Formula	Space group	System	Theory	Remark	Result
Fe6InGaB	P-6, no. 174	ferromagnetic order	BEEF-vdW	-	near-Fermi-level density of states (DOS, window half-width ≈ 0.2 eV) 0.759 states/eV per atom; electron spin polarization in an energy window around EF -54.66 %; largest local magnetic moment (spin contribution) 2.477 μ_B
Ta5Nb2	I4/mmm, no. 139	-	DFT (PBEsol)	-	near-Fermi-level density of states (DOS, window half-width ≈ 0.2 eV) 1.340 states/eV per atom
V3RhPt4	Amm2, no. 38	-	rSCAN	-	near-Fermi-level density of states (DOS, window half-width ≈ 0.2 eV) 0.999 states/eV per atom
WCd6	Fm-3m	-	DFT-LDA	-	near-Fermi-level density of states (DOS, window half-width ≈ 0.2 eV) 0.575 states/eV per atom
WCo	Pm-3m, no. 221	-	DFT (PBEsol)	not the ground state	near-Fermi-level density of states (DOS, window half-width ≈ 0.2 eV) 1.828 states/eV per atom; Fermi-surface average of vF 2.820 10⁵ m/s; electron spin polarization in an energy window around EF -39.23 %; elastic constant C11 125.2 GPa; elastic constant C12 355.6 GPa; elastic constant C44 105.5 GPa
VPd2	Immm, no. 71	-	MVS	-	near-Fermi-level density of states (DOS, window half-width ≈ 0.2 eV) 0.823 states/eV per atom; Fermi-surface average of vF 4.065 10⁵ m/s
MgPt4PdSb	P4/mmm, no. 123	-	SCAN	-	near-Fermi-level density of states (DOS, window half-width ≈ 0.2 eV) 0.370 states/eV per atom
CaFe2Si2	I4/mmm, no. 139	-	r2SCAN meta-GGA	-	near-Fermi-level density of states (DOS, window half-width ≈ 0.2 eV) 0.438 states/eV per atom; electron spin polarization in an energy window around EF 41.06 %; largest local magnetic moment (spin contribution) 2.284 μ_B
Au5In2Bi2	P-3m1	on the lattice of Au5In2Sb2	DFT (PBEsol)	doubtful	near-Fermi-level density of states (DOS, window half-width ≈ 0.2 eV) 0.378 states/eV per atom
L12 TiPd3	-	ε_biax = -1% in the (111) plane	DFT-LDA	-	near-Fermi-level density of states (DOS, window half-width ≈ 0.2 eV) 0.594 states/eV per atom; Fermi-surface average of vF 2.016 10⁵ m/s; strain energy per atom 4.372 meV atom⁻¹; half-trace of the in-plane stress tensor (compression negative) -5.081 GPa
Ba2CuP2	Cmc21	+1.5% shear strain between [100] and [001]	r2SCAN meta-GGA	-	near-Fermi-level density of states (DOS, window half-width ≈ 0.2 eV) 0.587 states/eV per atom; strain energy per atom 0.352 meV atom⁻¹; σ_shear 0.254 GPa
Nb3Ni4	I4/mmm, no. 139	ε_biax = -1.5% in the (110) plane	r2SCAN meta-GGA	-	near-Fermi-level density of states (DOS, window half-width ≈ 0.2 eV) 0.610 states/eV per atom; strain energy per atom 7.828 meV atom⁻¹; half-trace of the in-plane stress tensor (compression negative) -5.781 GPa
Rh3Ni2Cu	P3m1	-	SCAN	-	near-Fermi-level density of states (DOS, window half-width ≈ 0.2 eV) 1.189 states/eV per atom; electron spin polarization in an energy window around EF -18.40 %; largest local magnetic moment (spin contribution) 0.965 μ_B
Mg4AuCu2Ga	R-3m, no. 166	-	DFT-LDA	-	near-Fermi-level density of states (DOS, window half-width ≈ 0.2 eV) 0.279 states/eV per atom
AgGa6Sn	P4/mmm, no. 123	-	r2SCAN+D3(BJ)	-	near-Fermi-level density of states (DOS, window half-width ≈ 0.2 eV) 0.372 states/eV per atom
La2PdSb2	P63/mmc, no. 194	at a pressure of 1.5 GPa	HSE06 hybrid DFT	-	near-Fermi-level density of states (DOS, window half-width ≈ 0.2 eV) 0.131 states/eV per atom
Cu3Au-type ScIr3	-	at a pressure of 2 GPa	WC	-	near-Fermi-level density of states (DOS, window half-width ≈ 0.2 eV) 1.026 states/eV per atom; Fermi-surface average of vF 4.021 10⁵ m/s
MnCu5P	P4/mmm	-	DFT (PBEsol)	-	near-Fermi-level density of states (DOS, window half-width ≈ 0.2 eV) 0.478 states/eV per atom; electron spin polarization in an energy window around EF -23.09 %; largest local magnetic moment (spin contribution) 3.739 μ_B; magnetocrystalline anisotropy energy (positive for an easy axis) -0.013 meV atom⁻¹; MCA energy density (+ easy axis, − easy plane) -0.170 MJ/m³; orbital magnetic moment of the most magnetic element 0.007 μ_B
Ti2NbN3	Immm, no. 71	ε_biax = -3% in the (010) plane	DFT (PBEsol)	-	near-Fermi-level density of states (DOS, window half-width ≈ 0.2 eV) 0.406 states/eV per atom; strain energy per atom 47.51 meV atom⁻¹; half-trace of the in-plane stress tensor (compression negative) -27.61 GPa
PtTe	P63/mmc, no. 194	-	rSCAN	-	near-Fermi-level density of states (DOS, window half-width ≈ 0.2 eV) 0.525 states/eV per atom; Fermi-surface average of vF 6.717 10⁵ m/s
A15 Cr3Rh	Pm-3n, no. 223	ε_biax = -0.5% in the (001) plane	DFT (PBEsol)	-	near-Fermi-level density of states (DOS, window half-width ≈ 0.2 eV) 1.571 states/eV per atom; strain energy per atom 0.969 meV atom⁻¹; half-trace of the in-plane stress tensor (compression negative) -2.678 GPa
MgYRh2Sn2	P-3m1	on the lattice of MgYRh2Ge2	MS0	-	near-Fermi-level density of states (DOS, window half-width ≈ 0.2 eV) 0.385 states/eV per atom
YPt2Ge2	P4/nmm, no. 129	-	r2SCAN+rVV10	-	near-Fermi-level density of states (DOS, window half-width ≈ 0.2 eV) 0.483 states/eV per atom
RhLi7	Fm-3m, no. 225	+2.25% [001]/[110] shear strain	r2SCAN meta-GGA	-	near-Fermi-level density of states (DOS, window half-width ≈ 0.2 eV) 0.374 states/eV per atom; strain energy per atom 0.771 meV atom⁻¹; σ_shear 0.495 GPa